Simulation summary

BaYPt2P2 (space group P-3m1), neutral Y vacancy, 24-atom cell by PBEsol -> density of states within about 0.4 eV of the Fermi level 0.543 states/eV per atom